Computed values

1. zinc-blende ZnS (F-43m, #216), +1% (001) biaxial strain: GGA-PBEsol (remark: doubtful) mean biaxial stress (tension positive) 0.679 GPa